Computed values

Crystal  Space group  Case  Theory  Remark  Result  experiment
cubic AuCa4  Pm-3m  -  r²SCAN  -  EPC constant λ 0.178; average distance an electron travels between collisions at 300 K 14.27 nm  -
Nb3Mo3RuIr  Pmm2  -  GGA-PBEsol  doubtful  EPC constant λ 1.337; average distance an electron travels between collisions at 300 K 1.355 nm  -
cubic copper  Fm-3m  under uniaxial strain of +1% in the [110] direction  r²SCAN  -  EPC constant λ 0.127; average distance an electron travels between collisions at 300 K 40.14 nm  unstrained Cu (Fm-3m): electron–phonon coupling constant 0.08 (femtosecond pump-probe reflectivity)
MgYPdAu  F-43m  -  r²SCAN  -  EPC constant λ 0.781; average distance an electron travels between collisions at 300 K 4.421 nm  -
Cu2Al5  C2/m  -  GGA-PBEsol  -  EPC constant λ 0.407; average distance an electron travels between collisions at 300 K 13.24 nm  -
cubic Al4SrBa  F-43m  -  r²SCAN  -  EPC constant λ 0.552; average distance an electron travels between collisions at 300 K 5.753 nm  -
HfGaZn  Imma  on the lattice of HfGaAl  r²SCAN  -  EPC constant λ 0.299; average distance an electron travels between collisions at 300 K 6.508 nm  -
cubic PdAgP  F-43m  -  r²SCAN  -  EPC constant λ 0.712; average distance an electron travels between collisions at 300 K 4.031 nm  -
orthorhombic Lu3MgO  Pmmm  -  r²SCAN  -  EPC constant λ 0.415; average distance an electron travels between collisions at 300 K 5.120 nm  -
hexagonal TiScB4  P6/mmm  -  r²SCAN  -  EPC constant λ 0.253; average distance an electron travels between collisions at 300 K 17.25 nm  -
orthorhombic AlAuTa2  Cmm2  lattice fixed to that of Ta2AuZn  r²SCAN  doubtful  EPC constant λ 0.442  -
VSn  P213  -  r²SCAN  doubtful  EPC constant λ 0.481; average distance an electron travels between collisions at 300 K 3.253 nm  -
trigonal In3CuCo  P3m1  biaxial ε_∥ = +1%, (11-20) plane  GGA-PBEsol  -  EPC constant λ 0.160; average distance an electron travels between collisions at 300 K 15.61 nm  -
cubic tricopper germanide  Pm-3m  -  r²SCAN  -  EPC constant λ 0.331; average distance an electron travels between collisions at 300 K 12.99 nm  -
orthorhombic GaZnLa  Ima2  -  r²SCAN  -  EPC constant λ 0.318; average distance an electron travels between collisions at 300 K 6.768 nm  -
Ta4WMoAg2  Amm2  -  r²SCAN  -  EPC constant λ 0.566; average distance an electron travels between collisions at 300 K 3.153 nm  -
tetragonal CuMoTi  P4/nmm  biaxial ε_∥ = +1.5%, (100) plane  r²SCAN  -  EPC constant λ 0.259; average distance an electron travels between collisions at 300 K 9.817 nm  -
HfIn6  Fm-3m  -  r²SCAN  -  EPC constant λ 0.935; average distance an electron travels between collisions at 300 K 4.532 nm  -
cubic AlAu2  Fm-3m  -  r²SCAN  -  EPC constant λ 0.409; average distance an electron travels between collisions at 300 K 14.27 nm  -
VNbP2  Pmc21  on the lattice of VWP2  GGA-PBEsol  doubtful  EPC constant λ 0.236; average distance an electron travels between collisions at 300 K 6.093 nm  -
hexagonal RuW4NbC6  P-6m2  -  r²SCAN  doubtful  EPC constant λ 0.540  -
hexagonal VTiB4  P6/mmm  (1,1) superlattice  GGA-PBEsol  -  EPC constant λ 0.277; average distance an electron travels between collisions at 300 K 13.12 nm  -
cubic AgCuYCa  F-43m  -  r²SCAN  -  EPC constant λ 0.489; average distance an electron travels between collisions at 300 K 6.012 nm  -
orthorhombic Ag4Si  Cmmm  lattice fixed to that of Pd4Si  r²SCAN  -  EPC constant λ 0.289; average distance an electron travels between collisions at 300 K 16.16 nm  -
CaLaSi2  Amm2  -  r²SCAN  -  EPC constant λ 0.486; average distance an electron travels between collisions at 300 K 4.026 nm  -
monoclinic AuPd2  C2/c  -  r²SCAN  -  EPC constant λ 0.403; average distance an electron travels between collisions at 300 K 9.444 nm  -
Ag7Pt  Fm-3m  -  r²SCAN  -  EPC constant λ 0.094; average distance an electron travels between collisions at 300 K 57.42 nm  -
cubic Ti6SiAs  Pm-3  -  GGA-PBEsol  doubtful  EPC constant λ 1.229; average distance an electron travels between collisions at 300 K 0.984 nm  -
Ca2ScN3  Immm  -  r²SCAN  doubtful: a missing or small moment may come from starting with too little spin, or none  EPC constant λ 0.458; average distance an electron travels between collisions at 300 K 4.104 nm  -
V3Ru  Cmcm  on the lattice of Ti3Ru  r²SCAN  -  EPC constant λ 0.328; average distance an electron travels between collisions at 300 K 7.037 nm  -
orthorhombic Al2NiSc  Cmcm  -  r²SCAN  -  EPC constant λ 0.251; average distance an electron travels between collisions at 300 K 10.11 nm  -
orthorhombic AgTa3  Cmmm  -  r²SCAN  -  EPC constant λ 0.602; average distance an electron travels between collisions at 300 K 5.016 nm  -